Al–Y co-doped polar o-phase Hf0.5Zr0.5O2 (Pca2_1) with Al on 6.25% and Y on 6.25% of cation sites, compensated by vacancies on 3.12% of O sites, unstressed, one Hf14Zr14Al2Y2O62 SQS, uniform polarization inversion, SA-type oxygen displacement across the cation planes, Pbcm structure on the path by HSE06 on r2SCAN+rVV10 geometries → calculated band gap E_g (at the transition state) 4.7 eV
monoclinic (P21/c) Hf0.5Zr0.5O2 with B on 6.25% of the cation sites and compensating vacancies on 1.56% of the O sites, stress-free, one quasi-random Hf15Zr15B2O63 cell by DFT (r2SCAN) (remark: not checked against measurements) → calculated band gap E_g (counting any defect levels) 4.3 eV
monoclinic (P21/c) Hf0.5Zr0.5O2 where V occupies 6.25% of the cation sites and N occupies 3.12% of the anion sites, zero external stress, random alloy modelled by one Hf15Zr15V2O62N2 SQS by DFT (LDA) (remark: not checked against measurements) → calculated band gap E_g (counting any defect levels) 2.3 eV
P42/nmc ZrO2 containing 12.5 cation% Al, 6.25 cation% Ge and compensating vacancies on 3.12% of O sites, zero external stress, random alloy modelled by one Zr26Al4Ge2O62 SQS by r2SCAN+rVV10 (remark: not checked against measurements; the tetragonal cell is distorted, and is tetragonal only on average) → calculated band gap E_g (counting any defect levels) 4.2 eV
polar orthorhombic Hf0.5Zr0.5O2 (space group Pca2_1) with 6.25% of the cations replaced by Ca and 12.5% by Nb, zero external stress, random alloy modelled by one Hf13Zr13Nb4Ca2O64 SQS by r2SCAN+rVV10 (remark: not checked against measurements) → calculated band gap E_g (counting any defect levels) 3.4 eV
monoclinic (P21/c) Hf0.5Zr0.5O2 with Ti on 6.25% of the cation sites, clamped to the polar phase's (001) plane at 0% biaxial strain, in its own lowest orientation, one quasi-random Hf15Zr15Ti2O64 cell by HSE06 on r2SCAN+rVV10 geometries (remark: not checked against measurements) → calculated band gap E_g (counting any defect levels) 4.7 eV
wurtzite-type GaN with calcium substituted on 4.17% and tantalum on 2.08% of the cation sites, zero external stress, single Ga45Ca2TaN48 SQS cell, lowest-lying free (unconstrained) switching path found, 48-f.u. cell by HSE06 on r2SCAN+rVV10 geometries → calculated band gap E_g (at the transition state) 2.8 eV
monoclinic Hf0.5Zr0.5O2, space group P21/c, with Al on 12.5% and Nb on 12.5% of cation sites, zero external stress, random alloy modelled by one Hf12Zr12Al4Nb4O64 SQS by DFT (PBEsol) (remark: not checked against measurements) → calculated band gap E_g (counting any defect levels) 2.9 eV
wurtzite polymorph of ZnO with Se substituting for 8.33 of every 100 anions, Zn48O44Se4 supercell, cell shape and volume relaxed to zero stress by r2SCAN+rVV10 (remark: the same calculation in HSE06 missed its lab check) → calculated band gap E_g (counting any defect levels) 1.2 eV
rock salt-type AlN:B (2.08% of cations), zero external stress, random alloy modelled by one Al47BN48 SQS by DFT (LDA) (remark: the same calculation in HSE06 missed its lab check) → calculated band gap E_g (counting any defect levels) 3.5 eV
h-BN-like Al0.67Sc0.33N with 2.08% La substitution on the cation sublattice, layers constrained to be planar, zero external stress, random alloy modelled by one Al31Sc16LaN48 SQS by HSE06 on r2SCAN+rVV10 geometries (remark: this method missed its lab check) → calculated band gap E_g (counting any defect levels) 2.5 eV
P42/nmc ZrO2 containing 6.25 cation% Al, 6.25 cation% Gd and compensating vacancies on 3.12% of O sites, zero external stress, random alloy modelled by one Zr28Al2Gd2O62 SQS by hybrid DFT (HSE06) (remark: not checked against measurements; 4f levels left out) → calculated band gap E_g (counting any defect levels) 5.5 eV